Simulation summary

Within PW6B95-D3(BJ)//ωB97X-D3(BJ), the product adduct in the gas-phase ligand-exchange reaction of TiF4 with AlI3 to give TiF3I and AlFI2 (multiplicity: singlet) (remark: not checked against measurements) is found to have an enthalpy at 298 K relative to the separated reactants of -101.8 kJ/mol. Within rev-vdW-DF2//r²SCAN+rVV10, the reaction [C4H9O3P]H* + Mo(NtBu)2(NMe2)2 → [C4H9O3P]Mo(NtBu)2(NMe2)* + HNMe2 (Mo(NtBu)2(NMe2)2 = bis(tert-butylimido)bis(dimethylamido)molybdenum) at a full inhibitor layer of butylphosphonic acid (bound by BuPO3H2 + OH* → PC4H10O3* + H2O; 5.4 per nm²), less one molecule per cell, on amorphous Al2O3 with 7.2 OH per nm² (1.11 nm² cell) (remark: not checked against measurements; a chelated product may be lower; one patch of a glass that a learned potential made; the reference layer relaxed to a lower form; the slab has a lower form) is found to have a reaction energy (from the separated reactants to the adsorbed products) of -1.36 eV and a reaction energy (from the separated reactants to the separated products) of -1.14 eV. the reaction MoO2Cl2* + H* → MoO2Cl* + HCl* on Mo(110) precovered with 10.7 H per nm² (1.12 nm² cell) was studied in harmonic transition-state theory on RPBE//rev-vdW-DF2 (remark: the layer rearranges into a higher form than its reference, and a lower one may exist; it may split as it lands; only an estimate, as no saddle converged; may be too fast, as any rise to the separated fragments isn't counted), where its log10 of the forward rate constant in s⁻¹ (200 °C, per site at unit coverages) equals -2.6, its log10 of the forward rate constant in s⁻¹ (300 °C, per site at unit coverages) equals 0.7 and its log10 of the forward rate constant in s⁻¹ (400 °C, per site at unit coverages) equals 3.0. Within r²SCAN with HSE06 band edges, the I_C defect in zinc blende SiC (best-case growth conditions for incorporation, μ_I = -1.06 eV and μ_C = -0.59 eV with the elemental standard states as zero) (remark: not converged with the cell's size; not checked against measurements) is found to have a formation energy with Fermi level at valence band top (charge +1) of 8.08 eV. Co(acac)3 adsorbed on Al/Co-terminated CoAl(110) (acac: acetylacetonate) was studied in detailed balance with unit sticking on rev-vdW-DF2 (remark: this method missed its lab check on binding energies), where its log10 of the desorption rate constant in s⁻¹ (200 °C) equals -1.8, its log10 of the desorption rate constant in s⁻¹ (300 °C) equals 2.5 and its log10 of the desorption rate constant in s⁻¹ (400 °C) equals 5.5. Within r2SCAN, the Ge_Si defect in beta-Si3N4 (total magnetization (μB): 1 for q = -1, 0 for q = -2) (remark: one charge is never the lowest (negative U); it has rearranged away from the named sites; one vibration describes it poorly; such values missed their lab check) is found to have a Huang Rhys factor (charge -1, from the geometry of charge -2) of 41, an effective phonon energy (charge -1, along the -1/-2 configuration coordinate) of 36 meV, a Huang Rhys factor (charge -2, from the geometry of charge -1) of 96, an effective phonon energy (charge -2, along the -1/-2 configuration coordinate) of 26 meV and an emission width at 0 K (hole capture at charge -2) of 0.46 eV. S_Rh in Rh(110) (site depth 5.2 Å) was studied in BEEF-vdW on rescaled rev-vdW-DF2 geometries (remark: the same calculation in rev-vdW-DF2 missed its lab check on pure metals), where its substitution energy (S taken from gaseous H2S minus H2, Rh returned to solid Rh) equals 0.93 eV. the InHCl⁻ + F dissociation channel of electron attachment to an isolated InHFCl molecule was studied in CCSD(T)//ωB97X-D3(BJ) (remark: not checked against measurements), where its thermochemical threshold energy at 0 K equals 2.61 eV. Within HSE06, the Al_Mg defect in magnesium oxide MgO (using elemental reference phases for the atomic chemical potentials) (remark: not checked against measurements) is found to have a formation energy with Fermi level in mid gap of -0.49 eV, a most stable charge with Fermi level in mid gap of 1 e and a formation energy with Fermi level at valence band top (charge +1) of -3.75 eV. Within ωB97M-V/SMD//B3LYP-D4, the aqueous reaction HF + Si(OH)2(NH2)(NHSiH3) → SiH3(NH2) + SiF(OH)2(NH2) (undissociated molecules at 1 mol/L in pure water, no explicit solvent) (remark: checked against only a few measurements; the continuum hydrates HF too weakly) is found to have a Gibbs energy of reaction at 25 °C of -77.0 kJ/mol and an electronic energy of reaction of -68.4 kJ/mol. A Se_Si-Se_Si pair in Si (total magnetization (μB): 1 for q = +1, 0 for q = 0) was studied in HISS (remark: depends on the cell's size), where its mass-weighted displacement ΔQ between the charge states (+1/0) equals 0.44 amu^½ Å and its largest displacement of an atom between the charge states (+1/0) equals 0.02 Å. The reaction MoOCl3* + H2 → MoHOCl2* + HCl on product surface of O-H* + MoOCl4 → O-MoOCl3* + HCl on methylated amorphous SiO2 (a model for SiOCH with 2.8 Si-CH3 and 1.4 OH per square nanometer) (A = 1.45 nm² per cell) was studied in HSE06-D3(BJ)//r²SCAN+rVV10 (remark: not checked against measurements; one patch of a glass that a learned potential made; the reference surface relaxed to a lower form; the slab may have a lower form), where its activation barrier (from the adsorbed state) equals 1.20 eV, its transition-state energy (relative to the separated reactants) equals 1.10 eV, its reaction energy (from the separated reactants to the adsorbed products) equals 0.40 eV, its reaction energy (from the separated reactants to the separated products) equals 0.64 eV and its desorption energy of the gaseous product equals 0.23 eV. Within transition-state theory on rev-vdW-DF2//r²SCAN+rVV10, RuO4 adsorbed on a full inhibitor layer of 1,2,4-triazole (bound by triazole → C2H3N3*; 3.8 per nm²) on clean Ru(0001) (A = 1.57 nm² per cell) (remark: not checked against measurements; with estimated vibrations) is found to have a Arrhenius activation energy of molecular desorption (250 °C) of 2.19 eV, a log10 of the rate constant of molecular desorption in s⁻¹ (150 °C) of -8.9, a log10 of the rate constant of molecular desorption in s⁻¹ (250 °C) of -3.9 and a log10 of the rate constant of molecular desorption in s⁻¹ (350 °C) of -0.5. Within rev-vdW-DF2, the reaction Ir(MeCp)* → Ir* + (MeCp)* on Ir(211) (remark: DFT didn't follow the whole path; the saddle is mainly another motion than the bond's breaking) is found to have a Ir-C distance in the transition state (breaking bond) of 2.17 Å, a magnitude of the transition state's imaginary frequency (rigid slab) of 90 cm-1, a net Bader charge on the adsorbate in the transition state of -0.03 e and a zero-point correction to the forward barrier of -0.12 eV. A freestanding 0.62 nm (111) film of nickel silicide NiSi2 (Fm-3m) (6-atomic-layer slab, both surfaces Si-terminated, unrelaxed spacing of 0.78 Å to the subsurface Ni layer, ordered F adlayer (8 atoms/nm²) on the top surface, T = 300 K, transport along [10-1]) was studied in PBEsol on rescaled r²SCAN geometries (remark: not checked against measurements; for the clean film: a slightly lower magnetic state may exist), where its ratio to the clean film's ballistic conductance (along the same crystal direction) equals 1.05. Within LAK with a full core hole on r²SCAN geometries, an O atom (neighbours Ga at 1.86 Å (which has 4 O), Ga at 1.86 Å (4 O), In at 2.17 Å (5 O)) in a-InGaZnO4 at a low density of 5.24 g/cm³ (defect-free, melt-quenched sample 3, broadened by 1 eV, energy scale aligned to the experimental peak of ZnO) (remark: such values missed their lab check; a learned potential made the glass) is found to have an onset of the O K-edge absorption (where the cross-section reaches 0.25 Mb) of 532.03 eV, a centroid of the O K-edge absorption (over 528 to 548 eV) of 538.50 eV, a peak energy of the O K-edge absorption (1st of 3 peaks) of 534.3 eV, a peak energy of the O K-edge absorption (2nd of 3 peaks) of 537.8 eV and a peak energy of the O K-edge absorption (3rd of 3 peaks) of 541.4 eV. the noncentrosymmetric orthorhombic Pca2₁ polymorph of ZrO2 ((001) orientation, 0% biaxial strain, uniform P reversal, +P → tetragonal → -P) was studied in PBEsol (remark: the same calculation in r2SCAN+rVV10 missed its lab check; real films switch at far lower fields), where its intrinsic coercive field from the path's steepest slope (forward) equals 10.9 MV/cm and its intrinsic coercive field from the path's steepest slope (backward) equals 10.6 MV/cm. Within r2SCAN, oxygen vacancy (V_O) close to the interface between amorphous Al2O3 and amorphous InGaZn4O7 (6.7 Å into the amorphous InGaZn4O7 from interface 2, total charge +1, reaction: H in the O vacancy → the vacancy + H on a nearby anion) (remark: one path at one site in one model; the products have a lower arrangement; only H's modes are counted; not checked against measurements) is found to have a zero-point correction to the forward barrier (with hydrogen) of -0.061 eV, a zero-point correction to the forward barrier (with deuterium) of -0.043 eV, a zero-point correction to the reverse barrier (with hydrogen) of -0.189 eV, a zero-point correction to the reverse barrier (with deuterium) of -0.134 eV, a zero-point correction to the reaction energy (with hydrogen) of 0.128 eV and a zero-point correction to the reaction energy (with deuterium) of 0.091 eV. Within LAK + Boltzmann transport with a constant relaxation time, the platinum tin phosphide Pt5SnP (P4/mmm) (DFT-r2SCAN optimised crystal structure) (remark: the same calculation in r2SCAN missed its lab check on Hall coefficients for a constant mean free path; the lattice has imaginary phonons at 295 K in one or more functionals; a component's sign depends on the scattering that is assumed) is found to have an ordinary weak-field Hall coefficient at 295 K (negative if electron-like) (field along a) of 1.23 ×10⁻¹⁰ m³/C, an ordinary weak-field Hall coefficient at 295 K (negative if electron-like) (field along c) of -2.84 ×10⁻¹⁰ m³/C and an ordinary weak-field Hall coefficient at 295 K (negative if electron-like) (averaged over directions) of -0.129 ×10⁻¹⁰ m³/C. Within r2SCAN, Cu on Zn's site next to a vacancy of O in wurtzite ZnO (P63mc) (charge -1) is found to have a Bader charge of Zn (mean over 3 atoms 2.0 Å from the defect's centre) of 0.95 e, a Bader charge of O (mean over 3 atoms 2.6 Å from the defect's centre) of -1.25 e, a Bader charge of Zn (one atom 3.1 Å from the defect's centre) of 1.26 e, a Bader charge of O (one atom 3.1 Å from the defect's centre) of -1.27 e, a Bader charge of O (mean over 4 atoms 3.3 Å from the defect's centre) of -1.27 e and a Bader charge of Zn (one atom 3.4 Å from the defect's centre) of 1.26 e. the gas-phase dissociative ionization e⁻ + RhCp(CNMe) → Rh(CNMe) + Cp⁺ + 2 e⁻ (CNMe: methyl isocyanide) was studied in B2GP-PLYP-D3(BJ)//ωB97X-D3(BJ) (remark: not checked against measurements; a ground state's spin is unsure), where its thermochemical threshold energy at 0 K equals 11.13 eV. oxygen vacancy with 2 incorporated hydrogen atoms near the interface of amorphous Al2O3 on amorphous In3GaZn2O8 (0.4 Å from interface 1 on the amorphous In3GaZn2O8 side) was studied in HSE06 (remark: one site in one model; a lower structure may be missing; the passivant doesn't stay bonded at the defect; not checked against measurements), where its binding energy (positive if bound) relative to 2 free H atoms (Fermi level at the VBM of amorphous In3GaZn2O8) equals 9.91 eV, its binding energy (positive if bound) relative to 2 free H atoms (Fermi level at mid-gap of amorphous In3GaZn2O8) equals 7.65 eV and its binding energy (positive if bound) relative to 2 free H atoms (Fermi level at the CBM of amorphous In3GaZn2O8) equals 5.39 eV. Within transition-state theory on optB88-vdW//r²SCAN+rVV10 (no better than guessing on published processes), the initial uptake of bis(ethylcyclopentadienyl)ruthenium after the inhibitor butanal (100 Pa; a full layer wherever it stays) on bare Co(0001) versus methylated amorphous SiO2 (a model of SiOCH), with 2.8 Si-CH3 and 1.4 OH per nm² (precursor at 10 Pa) (remark: r2SCAN+rVV10 missed its lab check on sticking probabilities; first steps on ideal surfaces, not a film's selectivity; one patch of a glass that a learned potential made; the limits are for a further step that takes 1 s or no time; the slab may have a lower form; this approach missed its lab check on selectivity; uptake on Co(0001) is rough; uptake on SiOCH may be too high) is found to have a lower limit of log10 of the uptake rate on Co(0001) over that on SiOCH (150 °C) of -33.5 and a upper limit of log10 of the uptake rate on Co(0001) over that on SiOCH (150 °C) of -29.8. the gas-phase dissociation Mo(NtBu)2Br2 → Mo(NtBu)2Br + Br was studied in B2GP-PLYP-D3(BJ)//ωB97X-D3(BJ) (remark: not checked against measurements; spin-contaminated), where its bond dissociation energy at 0 K equals 4.06 eV.